Crystal	Symmetry	System	Method	Remark	Result
tetragonal Co5Al4Ge	#123	+1% uniaxial deformation along [001], cell otherwise fixed	r²SCAN	-	electronic DOS in a window of about ±0.2 eV centered on the Fermi energy 0.334 states/eV per atom; near-EF spin polarization 30.51 %; largest atomic spin magnetic moment 0.764 μB; strain-induced change in total energy 1.138 meV atom⁻¹; σ_uniaxial (tensile > 0) 3.083 GPa
Ti2SSe3	Pm	+3% uniaxial strain along [100], other dimensions held	rVV10	-	electronic DOS in a window of about ±0.2 eV centered on the Fermi energy 0.261 states/eV per atom; strain-induced change in total energy 2.103 meV atom⁻¹; σ_uniaxial (tensile > 0) 1.007 GPa
tetragonal MgCuPd2	#123	in the unit cell of MgPtPd2	HSE	-	electronic DOS in a window of about ±0.2 eV centered on the Fermi energy 0.288 states/eV per atom; average vF 8.792 10⁵ m/s
orthorhombic CoCuTi2	#44	-	PBEsol+SOC	-	electronic DOS in a window of about ±0.2 eV centered on the Fermi energy 0.920 states/eV per atom
monoclinic Ca2La4CoNi3	#8	under biaxial strain of +2% in the (001) plane	vdW-DF3-opt1	-	electronic DOS in a window of about ±0.2 eV centered on the Fermi energy 0.896 states/eV per atom
HfPdNi2Ge2	P4mm	+3% biaxial strain in the (001) plane	WC	-	electronic DOS in a window of about ±0.2 eV centered on the Fermi energy 0.937 states/eV per atom
orthorhombic TiW2Pt	#40	-	HSE	-	electronic DOS in a window of about ±0.2 eV centered on the Fermi energy 0.660 states/eV per atom
tetragonal HfMn3P2	#107	-	AM05	-	electronic DOS in a window of about ±0.2 eV centered on the Fermi energy 0.670 states/eV per atom; near-EF spin polarization -1.53 %; largest atomic spin magnetic moment 2.899 μB
rhombohedral Hf3S2SeTe3	#146	-	optB88-vdW	-	electronic DOS in a window of about ±0.2 eV centered on the Fermi energy 0.131 states/eV per atom
trigonal Pt2SSe2Te	#156	-	LDA	doubtful: it relaxed to a cell whose proportions differ from the given one's by over 8%	electronic DOS in a window of about ±0.2 eV centered on the Fermi energy 0.329 states/eV per atom
cubic Pd7Hg	#225	-	LDA	-	electronic DOS in a window of about ±0.2 eV centered on the Fermi energy 1.465 states/eV per atom
Y2Ag3	I4/mmm	-	rev-vdW-DF2	-	electronic DOS in a window of about ±0.2 eV centered on the Fermi energy 0.670 states/eV per atom
Ta3Ru4Cu	Pmmm	+4.5% uniaxial strain along [001], other dimensions held	HSE	-	electronic DOS in a window of about ±0.2 eV centered on the Fermi energy 0.095 states/eV per atom; strain-induced change in total energy 34.68 meV atom⁻¹; σ_uniaxial (tensile > 0) 15.74 GPa
hexagonal LaAg2Al3	#191	-	GGA-PBEsol	-	electronic DOS in a window of about ±0.2 eV centered on the Fermi energy 0.296 states/eV per atom; Voigt–Reuss–Hill shear modulus 51.05 GPa; Hill Young's modulus EH 129.2 GPa; elastic modulus C11 148.9 GPa; elastic modulus C12 63.71 GPa; elastic modulus C13 56.39 GPa
Co2PtNi	I4/mmm	-2% biaxial strain in the (100) plane	LDA (VWN)	-	electronic DOS in a window of about ±0.2 eV centered on the Fermi energy 1.212 states/eV per atom; average vF 2.823 10⁵ m/s; near-EF spin polarization -69.64 %; largest atomic spin magnetic moment 1.746 μB
WTiSi3C5	P3m1	-2.4% uniaxial strain along [11-20]	SCAN+rVV10	doubtful: the cells may differ in a second way, such as a distortion that only some of them made, so their differences needn't come from the stated change	electronic DOS in a window of about ±0.2 eV centered on the Fermi energy 0.218 states/eV per atom; strain-induced change in total energy 3.693 meV atom⁻¹; σ_uniaxial (tensile > 0) -7.515 GPa
NiAs-type scandium monotelluride	-	-	WC	-	electronic DOS in a window of about ±0.2 eV centered on the Fermi energy 0.852 states/eV per atom
tetragonal HfRuRh2B	#123	-	LDA+SOC	-	electronic DOS in a window of about ±0.2 eV centered on the Fermi energy 0.585 states/eV per atom
tetragonal YZnCuSi2	#119	-	r²SCAN	-	electronic DOS in a window of about ±0.2 eV centered on the Fermi energy 0.272 states/eV per atom; direction-averaged Drude plasma frequency 3.676 eV; ħω_p,ab 3.703 eV; Drude plasma frequency for light polarized along c 3.621 eV; ρ0λ averaged over transport directions 23.10 10⁻¹⁶ Ω m²; resistivity–mean free path product in the basal plane 23.71 10⁻¹⁶ Ω m²
cubic Mg2Pt6B	#225	-	r²SCAN	-	electronic DOS in a window of about ±0.2 eV centered on the Fermi energy 0.521 states/eV per atom
HfPdCu4	F-43m	-	r²SCAN+SOC	-	electronic DOS in a window of about ±0.2 eV centered on the Fermi energy 0.443 states/eV per atom
hexagonal CrIr5	#189	-	GGA-PBEsol	-	electronic DOS in a window of about ±0.2 eV centered on the Fermi energy 0.796 states/eV per atom; Voigt–Reuss–Hill shear modulus 177.3 GPa; Hill Young's modulus EH 459.1 GPa; elastic modulus C11 651.6 GPa; elastic modulus C12 230.2 GPa; elastic modulus C13 224.4 GPa
monoclinic Ag3BiS2Te2	#5	-	r²SCAN	-	electronic DOS in a window of about ±0.2 eV centered on the Fermi energy 0.530 states/eV per atom
tetragonal PbCdSn2Sb4	#82	-	r²SCAN	-	electronic DOS in a window of about ±0.2 eV centered on the Fermi energy 0.305 states/eV per atom